DFT results

According to PW6B95-D3(BJ)//ωB97X-D3(BJ), the gas-phase abstraction Ru(EtCp)2 + CH3 → Ru(cyclo[C(CH2CH2)CHCHCHCH])(EtCp) + CH4 (remark: the same calculation in ωB97M-V missed its lab check on activation energies) has a Δ‡H at 298 K (doublet PES, referenced to separated reactants) of 43.2 kJ/mol.
At the ωB97M-V//PBE0-D3(BJ) level, the gas-phase reaction Zn(OtBu)2 → Zn(OH)(OtBu) + Me2C=CH2 (remark: not checked against measurements) shows an enthalpy of activation, ΔH‡, at T = 298 K for one step of 249.5 kJ/mol, a Gibbs activation energy of the one-step reaction at 298 K and 1 bar of 244 kJ/mol, a Gibbs activation energy of the one-step reaction at 500 K and 1 bar of 241 kJ/mol and a Gibbs activation energy of the one-step reaction at 700 K and 1 bar of 237 kJ/mol.
According to ωB97M(2)//PBE0-D3(BJ), the gas-phase reaction MoCpH(CO)3 + NH3 → MoH(NH2)(CO)3 + CpH (remark: not checked against measurements; the saddle lies below the separated products; the barrier from the reactants' complex may be much higher) has a one-step barrier height in enthalpy at 298 K with respect to the free reactants of 215.0 kJ/mol.
According to PBE0-D3(BJ), the gas-phase reaction Mn(iPr-amd)2 + NH3 → Mn(NH2)(iPr-amd) + HiPr-amd (iPr-amd: N,N'-diisopropylacetamidinato) (remark: not checked against measurements; the saddle lies below the separated products; the reactants first form a complex; the barrier from the reactants' complex may be much higher) has a one-step barrier height in enthalpy at 298 K with respect to the free reactants of -20.5 kJ/mol and an entropy of the transition state relative to the separated reactants at 298 K and 1 bar, single step of -172 J/(mol K).
At the PBE0-D3(BJ) level, the gas-phase reaction AlMe2(NEtMe) → AlHMe2 + MeN=CHMe (remark: not checked against measurements; the saddle lies below the separated products) shows an enthalpy of activation, ΔH‡, at T = 298 K for one step of 138.2 kJ/mol and an entropy change from reactants to transition state at 298 K and 1 bar, one step of -14 J/(mol K).
According to ωB97M(2)//PBE0-D3(BJ), the gas-phase reaction SiMe3(NHSiMe3) + NH3 → SiMe2(NH2)(NHSiMe3) + CH4 (remark: not checked against measurements; the barrier from the reactants' complex may be much higher) has a one-step barrier height in enthalpy at 298 K with respect to the free reactants of 207.8 kJ/mol.
At the PW6B95-D3(BJ)//ωB97X-D3(BJ) level, the reaction of SiCl4 with SiH4 to form SiH3SiCl3 and HCl in the gas phase (remark: not checked against measurements) shows an enthalpy of activation at 298 K (singlet pathway, from separated reactants) of 255.1 kJ/mol.
At the r2SCAN-D4//PBE0-D3(BJ) level, the gas-phase reaction SbH3 + HF → SbH2F + H2 (remark: not checked against measurements; the barrier from the reactants' complex may be much higher) shows a one-step barrier height in enthalpy at 298 K with respect to the free reactants of 125.1 kJ/mol.
According to ωB97M-V, the gas-phase reaction AlH2(vinyl) → AlH + C2H4 (remark: not checked against measurements) has an enthalpy of activation, ΔH‡, at T = 298 K for one step of 278.8 kJ/mol, a Gibbs activation energy of the one-step reaction at 298 K and 1 bar of 280 kJ/mol, a Gibbs activation energy of the one-step reaction at 500 K and 1 bar of 280 kJ/mol, a Gibbs activation energy of the one-step reaction at 700 K and 1 bar of 281 kJ/mol and an entropy change from reactants to transition state at 298 K and 1 bar, one step of -2 J/(mol K).
According to ωB97M-V//PBE0-D3(BJ), the gas-phase reaction InH2(SiH3) → InH + SiH4 (remark: not checked against measurements) has an enthalpy of activation, ΔH‡, at T = 298 K for one step of 144.9 kJ/mol, a Gibbs activation energy of the one-step reaction at 298 K and 1 bar of 154 kJ/mol, a Gibbs activation energy of the one-step reaction at 500 K and 1 bar of 160 kJ/mol and a Gibbs activation energy of the one-step reaction at 700 K and 1 bar of 166 kJ/mol.
At the PBE0-D3(BJ)//ωB97X-D3(BJ) level, the gas-phase protolysis Ga(C2H5)3 + HCl → Ga(C2H5)2Cl + C2H6 (remark: the same calculation in ωB97M-V missed its lab check on activation energies) shows an enthalpy of activation at 298 K (singlet pathway, from separated reactants) of -4.5 kJ/mol.
According to ωB97M-V//ωB97X-D3(BJ), the gas-phase reaction Mo(CO)5 + HOSiH2OSiH2OH → MoH(OSiH2OSiH2OH)(CO)5 (second reactant: a molecular model of a pair of neighbouring silanols; surface modeled: silica) (remark: not checked against measurements; a proton relay through the neighboring OH wasn't searched, and can be far lower) has an enthalpy of activation at 298 K (singlet pathway, from separated reactants) of 66.0 kJ/mol.
At the r2SCAN-D4//PBE0-D3(BJ) level, the gas-phase reaction BH2(OEt) → BH + EtOH (remark: not checked against measurements; the saddle lies below the separated products) shows an enthalpy of activation, ΔH‡, at T = 298 K for one step of 450.7 kJ/mol.
According to PBE0-D3(BJ)//ωB97X-D3(BJ), the gas-phase reaction SiCl(CH3)3 + cyclo[OSiH2OSiH2OSiH2OSiH2] → Si(CH3)3(OSiH2OSiH2OSiH2OSiH2Cl) (second reactant: a molecular model of a siloxane ring of four Si; surface modeled: silica) (remark: not checked against measurements) has an enthalpy of activation at 298 K (singlet pathway, from separated reactants) of 133.9 kJ/mol.
At the PBE0-D3(BJ) level, the gas-phase reaction Mo(Me-amd)3 + H2 → MoH(Me-amd)2 + HMe-amd (Me-amd: N,N'-dimethylacetamidinato) (remark: not checked against measurements; oxidative addition wasn't searched) shows a one-step barrier height in enthalpy at 298 K with respect to the free reactants of 141.4 kJ/mol and an entropy of the transition state relative to the separated reactants at 298 K and 1 bar, single step of -139 J/(mol K).
At the PW6B95-D3(BJ)//ωB97X-D3(BJ) level, the gas-phase reaction WCl5 + Si(OH)(OSiH3)3 → W(OH)Cl4 + SiCl(OSiH3)3 (second reactant: a molecular model of a lone silanol; surface modeled: silica) (remark: not checked against measurements; strong spin-orbit coupling is left out) shows a Δ‡H at 298 K (doublet PES, referenced to separated reactants) of 17.9 kJ/mol.